DFT results

Within GFN1-xTB (tight binding), monoclinic ordered InP0.375As0.625 (#6) (Pm order with 46% unlike pairs) is found to have a bulk modulus of 58 GPa. orthorhombic K2CoMnF7 (#74) was studied in PBE+U, where its volume equals 15 Å3/atom. calcite-type SrCO3 (+3% uniaxial strain along [1-100]) was studied in SevenNet-l3i5+D3(BJ) (machine-learned potential), where its ΔE vs. the undeformed cell equals 2.338 meV atom⁻¹ and its uniaxial normal stress (compression negative) equals 1.780 GPa. Within DFT-PBE, hexagonal Mn3Ir (#194) (+4.5% uniaxial strain along [1-100]) is found to have a density of electronic states g(E) within roughly 0.2 eV on either side of the Fermi level of 1.098 states/eV per atom, a ΔE vs. the undeformed cell of 24.49 meV atom⁻¹ and a uniaxial normal stress (compression negative) of 14.84 GPa. Bi4P (I4/mmm) was studied in DFT-PBE, where its calculated density equals 10.09 g cm⁻³, its mean nearest-neighbour (NN) spacing equals 3.208 Å, its lattice parameter along the a axis equals 3.659 Å, its lattice parameter c equals 21.31 Å and its average of the 8 shortest interatomic distances from the P site equals 3.066 Å. cementite-type Co3C was studied in DFT (LDA) (remark: doubtful: it includes the strain energy of another functional's geometry), where its formation energy equals 0.0 eV per atom. In experiments on Co3C (Pnma), the formation enthalpy is 4 kcal/mol (298 K). Pb5SnS4Se2 (P1) was studied in PET-OMat-S (machine-learned potential), where its volume equals 28 Å3/atom. YSc2In2N5 (Cm) (-3% biaxial strain in the (001) plane) was studied in DFT-PBE, where its average electron effective mass equals 0.42 m0. L12 Ni3Ge (#221) was studied in DFT (LDA), where its volume equals 11 Å3/atom. monoclinic NbW3S8 (#8) (-1% uniaxial strain along [010]) was studied in DFT (LDA), where its computed E_gap equals 0.0 eV. Within PET-OMat-S+D3(BJ) (machine-learned potential), trigonal In3GaTeSe3 (#156) is found to have a C44 of 10.38 GPa. cubic perovskite LaAlO3 (+2% uniaxial strain along [110], other dimensions held) was studied in PET-OMAD-S (machine-learned potential) (remark: without LO-TO splitting), where its top zone-centre optical mode equals 647 cm-1.